Within hybrid DFT (HSE06), an In_Sn center in Hf1 K2 Se4 Sn1 (space group P2/m) (1 in 4) is found to have a calculated largest eigenvalue gap in the neighborhood of the Fermi level of 0.670 eV and a calculated E_gap (HOMO-LUMO) of 0.000 eV. As1 Ga1 In1 Sb1 (space group Pmn21) was studied in r2SCAN0+SOC, where its calculated largest eigenvalue gap in the neighborhood of the Fermi level equals 0.681 eV and its calculated E_gap (HOMO-LUMO) equals 0.681 eV. A neutral O vacancy (site 1 of 5) in ZnTe2V2O10 (space group P-1) (30-atom cell) was studied in hybrid DFT (HSE06) (remark: doubtful), where its calculated largest eigenvalue gap in the neighborhood of the Fermi level equals 2.123 eV. A Ru_In center in thortveitite-type In2Ge2O7 (1 in 6) was studied in hybrid DFT (HSE06) (remark: doubtful), where its calculated largest eigenvalue gap in the neighborhood of the Fermi level equals 1.758 eV. In experiments on undoped In2Ge2O7 (C2/m), the band gap is 4.43 eV. Within HISS, a V_Ga× center (site 6 of 6) in Ga6 In1 P7 (space group R3m) (42-atom cell) is found to have a calculated largest eigenvalue gap in the neighborhood of the Fermi level of 1.071 eV, a calculated E_gap (HOMO-LUMO) of 0.000 eV, a net μ_spin per cell of 3 μB and a maximum site-projected spin moment of 0.425 μB. Within DD-RSH-CAM, S substituting for O (site 3 of 3) in Gd2Ge2O7 (space group C2/m) (1 in 21) is found to have a calculated largest eigenvalue gap in the neighborhood of the Fermi level of 6.067 eV, a calculated E_gap (HOMO-LUMO) of 6.067 eV, a net μ_spin per cell of 42 μB and a maximum site-projected spin moment of 6.982 μB. Within MS0, Se substituting for P in K2AuP (space group Cmcm) (1 in 8) is found to have a calculated largest eigenvalue gap in the neighborhood of the Fermi level of 0.972 eV and a calculated E_gap (HOMO-LUMO) of 0.000 eV. Within HSE03, Sb substituting for Zn in Cu2ZnSiSe4 (space group Pmn21) (1 in 4) is found to have a calculated largest eigenvalue gap in the neighborhood of the Fermi level of 0.637 eV, a calculated E_gap (HOMO-LUMO) of 0.637 eV, a net μ_spin per cell of 1 μB and a maximum site-projected spin moment of 0.347 μB. When undoped Cu2ZnSiSe4 (wurtz-stannite, Pmn21) is measured, the band gap is 2.2 eV (300 K, indirect). An O_i× center in As1 Bi1 Te4 Tl2 (space group P2/m) (32-atom cell) was studied in hybrid DFT (HSE06), where its calculated largest eigenvalue gap in the neighborhood of the Fermi level equals 0.593 eV and its calculated E_gap (HOMO-LUMO) equals 0.000 eV. A S_Br center in Br1 H2 I1 Sr2 (space group P4mm) (1 in 4) was studied in RS-DDH, where its calculated largest eigenvalue gap in the neighborhood of the Fermi level equals 2.682 eV, its calculated E_gap (HOMO-LUMO) equals 2.145 eV, its net μ_spin per cell equals 1 μB and its maximum site-projected spin moment equals 0.482 μB. Within B3LYP, a V_Se× center in ordered Rb2Se0.5Te0.5 (space group R-3m) (24-atom cell) is found to have a calculated largest eigenvalue gap in the neighborhood of the Fermi level of 1.716 eV and a calculated E_gap (HOMO-LUMO) of 1.188 eV. A S_Se× center in ordered CdS0.5Se0.5 (space group P-4m2) (32-atom cell) was studied in DFT (r2SCAN), where its calculated largest eigenvalue gap in the neighborhood of the Fermi level equals 1.234 eV and its calculated E_gap (HOMO-LUMO) equals 1.234 eV.